Relaxed structures from a DFT study of the etch step *Pd + *Cl → PdCl(g) (the Pd is an adatom, and takes Cl from the terrace) on Pd(111) with 1.0 Cl per nm² on its terrace

They can include metastable forms and reference structures, such as a clean host or a free molecule. Learned potentials proposed many of the starting structures, and made any amorphous part.

A slab (1 Cl and 65 Pd atoms, net moment 25.7 μB), relaxed in r2SCAN+rVV10 with the first 32 atoms held:
66
Lattice="11.0037 0 0 -5.5019 9.5295 0 0 0 22.5" pbc="T T F"
Pd 0 1.589 6
Pd 2.751 1.589 6
Pd 5.503 1.589 6
Pd 8.254 1.589 6
Pd -1.375 3.971 6
Pd 1.375 3.971 6
Pd 4.127 3.971 6
Pd 6.878 3.971 6
Pd -2.751 6.354 6
Pd 0 6.354 6
Pd 2.751 6.354 6
Pd 5.503 6.354 6
Pd -4.127 8.736 6
Pd -1.376 8.736 6
Pd 1.375 8.736 6
Pd 4.127 8.736 6
Pd 1.375 0.794 8.246
Pd 4.127 0.794 8.246
Pd 6.878 0.794 8.246
Pd 9.629 0.794 8.246
Pd 0 3.177 8.246
Pd 2.751 3.177 8.246
Pd 5.503 3.177 8.246
Pd 8.254 3.177 8.246
Pd -1.375 5.559 8.246
Pd 1.375 5.559 8.246
Pd 4.127 5.559 8.246
Pd 6.878 5.559 8.246
Pd -2.751 7.942 8.246
Pd 0 7.942 8.246
Pd 2.751 7.942 8.246
Pd 5.503 7.942 8.246
Pd 0 -0.001 10.467
Pd -1.375 2.382 10.467
Pd 1.374 2.378 10.471
Pd 4.129 2.378 10.475
Pd 6.881 2.381 10.472
Pd -2.749 4.763 10.471
Pd -0.003 4.784 10.506
Pd 2.751 4.762 10.47
Pd 5.507 4.763 10.476
Pd -4.127 7.147 10.474
Pd -1.373 7.149 10.481
Pd 1.375 7.15 10.482
Pd 4.128 7.15 10.475
Pd -2.735 9.524 10.506
Pd 0.002 9.528 10.479
Pd 2.736 9.521 10.504
Pd -0.005 1.577 12.731
Pd 2.737 1.617 12.745
Pd 5.509 1.606 12.724
Pd 8.269 1.606 12.729
Pd -1.395 3.947 12.732
Pd 1.344 3.929 12.718
Pd 4.17 3.953 12.712
Pd 6.886 3.973 12.733
Pd -2.772 6.342 12.718
Pd 5.502 6.346 12.74
Pd 2.781 6.371 12.708
Pd -4.147 8.738 12.726
Pd 4.156 8.742 12.733
Pd 0.006 6.281 12.763
Pd -1.435 8.771 12.752
Pd 1.433 8.774 12.757
Cl -0.012 7.951 14.565
Pd 2.754 4.736 14.709

A slab (1 Cl and 65 Pd atoms, net moment 25.8 μB), relaxed in r2SCAN+rVV10 with the first 32 atoms held:
66
Lattice="11.0037 0 0 -5.5019 9.5295 0 0 0 22.5" pbc="T T F"
Pd 0 1.589 6
Pd 2.751 1.589 6
Pd 5.503 1.589 6
Pd 8.254 1.589 6
Pd -1.375 3.971 6
Pd 1.375 3.971 6
Pd 4.127 3.971 6
Pd 6.878 3.971 6
Pd -2.751 6.354 6
Pd 0 6.354 6
Pd 2.751 6.354 6
Pd 5.503 6.354 6
Pd -4.127 8.736 6
Pd -1.376 8.736 6
Pd 1.375 8.736 6
Pd 4.127 8.736 6
Pd 1.375 0.794 8.246
Pd 4.127 0.794 8.246
Pd 6.878 0.794 8.246
Pd 9.629 0.794 8.246
Pd 0 3.177 8.246
Pd 2.751 3.177 8.246
Pd 5.503 3.177 8.246
Pd 8.254 3.177 8.246
Pd -1.375 5.559 8.246
Pd 1.375 5.559 8.246
Pd 4.127 5.559 8.246
Pd 6.878 5.559 8.246
Pd -2.751 7.942 8.246
Pd 0 7.942 8.246
Pd 2.751 7.942 8.246
Pd 5.503 7.942 8.246
Pd 0.004 0.008 10.482
Pd 2.757 0.001 10.467
Pd 8.247 0.008 10.492
Pd 1.371 2.375 10.495
Pd 4.13 2.384 10.475
Pd 6.884 2.375 10.486
Pd 9.627 2.383 10.483
Pd -2.74 4.76 10.49
Pd -0.01 4.762 10.487
Pd 2.755 4.762 10.464
Pd 5.505 4.761 10.473
Pd -4.125 7.144 10.465
Pd -1.373 7.148 10.478
Pd 1.378 7.147 10.471
Pd 4.128 7.15 10.475
Pd 0.005 9.528 10.477
Pd 2.773 1.575 12.728
Pd 5.493 1.586 12.725
Pd 1.41 3.939 12.702
Pd 4.128 3.974 12.745
Pd 6.856 3.981 12.719
Pd -2.763 6.366 12.726
Pd -0.038 6.39 12.714
Pd 2.8 6.372 12.712
Pd 5.517 6.353 12.728
Pd -4.112 8.724 12.718
Pd -1.379 8.744 12.731
Pd 1.37 8.712 12.748
Pd 4.139 8.713 12.72
Pd 0.033 1.565 12.771
Pd 8.222 1.569 12.77
Pd -1.359 4.007 12.789
Cl 9.606 2.352 14.643
Pd 1.375 5.567 14.693

A slab (1 Cl and 65 Pd atoms, net moment 25.6 μB), relaxed in r2SCAN+rVV10 with the first 32 atoms held:
66
Lattice="11.0037 0 0 -5.5019 9.5295 0 0 0 22.5" pbc="T T F"
Pd 0 1.589 6
Pd 2.751 1.589 6
Pd 5.503 1.589 6
Pd 8.254 1.589 6
Pd -1.375 3.971 6
Pd 1.375 3.971 6
Pd 4.127 3.971 6
Pd 6.878 3.971 6
Pd -2.751 6.354 6
Pd 0 6.354 6
Pd 2.751 6.354 6
Pd 5.503 6.354 6
Pd -4.127 8.736 6
Pd -1.376 8.736 6
Pd 1.375 8.736 6
Pd 4.127 8.736 6
Pd 1.375 0.794 8.246
Pd 4.127 0.794 8.246
Pd 6.878 0.794 8.246
Pd 9.629 0.794 8.246
Pd 0 3.177 8.246
Pd 2.751 3.177 8.246
Pd 5.503 3.177 8.246
Pd 8.254 3.177 8.246
Pd -1.375 5.559 8.246
Pd 1.375 5.559 8.246
Pd 4.127 5.559 8.246
Pd 6.878 5.559 8.246
Pd -2.751 7.942 8.246
Pd 0 7.942 8.246
Pd 2.751 7.942 8.246
Pd 5.503 7.942 8.246
Pd 2.755 0 10.481
Pd 5.504 -0.001 10.479
Pd 8.257 0 10.473
Pd -1.373 2.379 10.468
Pd 1.391 2.369 10.504
Pd 4.13 2.377 10.482
Pd 6.865 2.371 10.503
Pd -2.749 4.761 10.467
Pd -0.002 4.764 10.472
Pd 2.751 4.763 10.47
Pd 5.508 4.763 10.476
Pd -4.125 7.143 10.473
Pd 1.376 7.147 10.476
Pd 4.13 7.148 10.477
Pd -1.372 7.163 10.506
Pd -5.5 9.528 10.471
Pd -0.026 1.577 12.732
Pd 8.28 1.589 12.729
Pd -1.383 3.967 12.733
Pd 1.327 3.958 12.717
Pd 4.161 3.981 12.709
Pd 6.902 3.987 12.733
Pd -2.758 6.328 12.728
Pd 0.02 6.322 12.745
Pd 5.498 6.35 12.742
Pd 2.76 6.394 12.715
Pd -4.144 8.715 12.718
Pd 1.4 8.726 12.723
Pd 4.136 8.737 12.733
Pd 2.695 1.624 12.763
Pd 5.569 1.612 12.756
Pd -1.372 8.66 12.752
Cl 4.139 0.769 14.566
Pd 2.728 4.77 14.708

A molecule (1 Cl and 1 Pd atoms, net moment 1 μB), relaxed in r2SCAN+rVV10:
2
pbc="F F F"
Pd -1.077 -0.139 0.235
Cl 1.077 0.139 -0.235

A slab (1 Cl and 65 Pd atoms, net moment 25.6 μB), relaxed in r2SCAN+rVV10 with the first 32 atoms held:
66
Lattice="11.0037 0 0 -5.5019 9.5295 0 0 0 22.5" pbc="T T F"
Pd 0 1.589 6
Pd 2.751 1.589 6
Pd 5.503 1.589 6
Pd 8.254 1.589 6
Pd -1.375 3.971 6
Pd 1.375 3.971 6
Pd 4.127 3.971 6
Pd 6.878 3.971 6
Pd -2.751 6.354 6
Pd 0 6.354 6
Pd 2.751 6.354 6
Pd 5.503 6.354 6
Pd -4.127 8.736 6
Pd -1.376 8.736 6
Pd 1.375 8.736 6
Pd 4.127 8.736 6
Pd 1.375 0.794 8.246
Pd 4.127 0.794 8.246
Pd 6.878 0.794 8.246
Pd 9.629 0.794 8.246
Pd 0 3.177 8.246
Pd 2.751 3.177 8.246
Pd 5.503 3.177 8.246
Pd 8.254 3.177 8.246
Pd -1.375 5.559 8.246
Pd 1.375 5.559 8.246
Pd 4.127 5.559 8.246
Pd 6.878 5.559 8.246
Pd -2.751 7.942 8.246
Pd 0 7.942 8.246
Pd 2.751 7.942 8.246
Pd 5.503 7.942 8.246
Pd 5.513 0.001 10.472
Pd 8.257 0.005 10.478
Pd -1.372 2.381 10.475
Pd 1.377 2.384 10.479
Pd 4.129 2.376 10.469
Pd 6.882 2.397 10.507
Pd -0.002 4.76 10.478
Pd 2.744 4.774 10.475
Pd 5.511 4.76 10.47
Pd 8.242 4.754 10.507
Pd -4.119 7.149 10.47
Pd -1.371 7.138 10.471
Pd 1.375 7.148 10.482
Pd 4.116 7.15 10.475
Pd -5.502 9.528 10.479
Pd -2.745 9.526 10.466
Pd 0.003 1.587 12.731
Pd 2.748 1.564 12.726
Pd 5.507 1.555 12.731
Pd 8.264 1.577 12.732
Pd 4.102 3.905 12.664
Pd -1.36 3.967 12.732
Pd 1.38 3.966 12.746
Pd 0.021 6.348 12.735
Pd -2.719 6.366 12.731
Pd 5.547 6.408 12.664
Pd -1.358 8.726 12.721
Pd 1.391 8.721 12.735
Pd 4.133 8.735 12.746
Pd -4.106 8.751 12.726
Pd 6.876 3.972 12.837
Pd 2.754 6.352 12.783
Pd 4.382 5.412 14.709
Cl 6.381 4.255 15.176

A slab (1 Cl and 65 Pd atoms, net moment 25.8 μB), relaxed in r2SCAN+rVV10 with the first 32 atoms held:
66
Lattice="11.0037 0 0 -5.5019 9.5295 0 0 0 22.5" pbc="T T F"
Pd 0 1.589 6
Pd 2.751 1.589 6
Pd 5.503 1.589 6
Pd 8.254 1.589 6
Pd -1.375 3.971 6
Pd 1.375 3.971 6
Pd 4.127 3.971 6
Pd 6.878 3.971 6
Pd -2.751 6.354 6
Pd 0 6.354 6
Pd 2.751 6.354 6
Pd 5.503 6.354 6
Pd -4.127 8.736 6
Pd -1.376 8.736 6
Pd 1.375 8.736 6
Pd 4.127 8.736 6
Pd 1.375 0.794 8.246
Pd 4.127 0.794 8.246
Pd 6.878 0.794 8.246
Pd 9.629 0.794 8.246
Pd 0 3.177 8.246
Pd 2.751 3.177 8.246
Pd 5.503 3.177 8.246
Pd 8.254 3.177 8.246
Pd -1.375 5.559 8.246
Pd 1.375 5.559 8.246
Pd 4.127 5.559 8.246
Pd 6.878 5.559 8.246
Pd -2.751 7.942 8.246
Pd 0 7.942 8.246
Pd 2.751 7.942 8.246
Pd 5.503 7.942 8.246
Pd 5.502 0.008 10.477
Pd 8.251 0.001 10.474
Pd -1.377 2.385 10.474
Pd 1.372 2.374 10.466
Pd 4.125 2.388 10.49
Pd 6.874 2.385 10.477
Pd -0.01 4.777 10.482
Pd 2.757 4.762 10.467
Pd 5.497 4.764 10.49
Pd 8.246 4.761 10.477
Pd -4.119 7.143 10.474
Pd -1.36 7.139 10.512
Pd 1.36 7.15 10.482
Pd 4.133 7.155 10.466
Pd -5.498 9.528 10.468
Pd -2.743 9.527 10.474
Pd -0.011 1.565 12.728
Pd 2.75 1.582 12.739
Pd 5.492 1.6 12.74
Pd 8.241 1.595 12.726
Pd 1.342 3.899 12.657
Pd -1.395 3.959 12.73
Pd 6.862 3.974 12.74
Pd -2.761 6.353 12.732
Pd 2.797 6.418 12.657
Pd 5.507 6.357 12.739
Pd -4.121 8.733 12.726
Pd -1.38 8.745 12.733
Pd 1.376 8.759 12.73
Pd 4.141 8.758 12.728
Pd 4.118 3.976 12.801
Pd 0.005 6.351 12.834
Pd 2.426 4.953 14.71
Cl 0.437 6.102 15.19

A slab (1 Cl and 65 Pd atoms, net moment 25.6 μB), relaxed in r2SCAN+rVV10 with the first 32 atoms held:
66
Lattice="11.0037 0 0 -5.5019 9.5295 0 0 0 22.5" pbc="T T F"
Pd 0 1.589 6
Pd 2.751 1.589 6
Pd 5.503 1.589 6
Pd 8.254 1.589 6
Pd -1.375 3.971 6
Pd 1.375 3.971 6
Pd 4.127 3.971 6
Pd 6.878 3.971 6
Pd -2.751 6.354 6
Pd 0 6.354 6
Pd 2.751 6.354 6
Pd 5.503 6.354 6
Pd -4.127 8.736 6
Pd -1.376 8.736 6
Pd 1.375 8.736 6
Pd 4.127 8.736 6
Pd 1.375 0.794 8.246
Pd 4.127 0.794 8.246
Pd 6.878 0.794 8.246
Pd 9.629 0.794 8.246
Pd 0 3.177 8.246
Pd 2.751 3.177 8.246
Pd 5.503 3.177 8.246
Pd 8.254 3.177 8.246
Pd -1.375 5.559 8.246
Pd 1.375 5.559 8.246
Pd 4.127 5.559 8.246
Pd 6.878 5.559 8.246
Pd -2.751 7.942 8.246
Pd 0 7.942 8.246
Pd 2.751 7.942 8.246
Pd 5.503 7.942 8.246
Pd 0.003 0 10.486
Pd 5.506 0.003 10.466
Pd -1.373 2.382 10.473
Pd 1.377 2.386 10.48
Pd 4.129 2.378 10.473
Pd 6.882 2.381 10.473
Pd -2.748 4.762 10.476
Pd 0.006 4.762 10.482
Pd 2.754 4.758 10.474
Pd 5.505 4.769 10.49
Pd -1.371 7.149 10.465
Pd 1.375 7.15 10.472
Pd 4.131 7.15 10.465
Pd -4.121 7.151 10.477
Pd -2.762 9.528 10.49
Pd 2.773 9.52 10.51
Pd 0.006 1.608 12.726
Pd 2.761 1.597 12.734
Pd 5.506 1.582 12.733
Pd 8.249 1.606 12.73
Pd 4.131 3.919 12.736
Pd -1.363 3.968 12.733
Pd 6.895 3.95 12.741
Pd -2.71 6.347 12.718
Pd 5.562 6.318 12.688
Pd -0.011 6.355 12.73
Pd 2.684 6.376 12.682
Pd -1.367 8.741 12.725
Pd 1.343 8.752 12.73
Pd 1.389 3.977 12.76
Pd -4.089 8.763 12.762
Pd 4.088 8.756 12.773
Pd 4.032 5.622 14.737
Cl 5.222 7.769 14.772
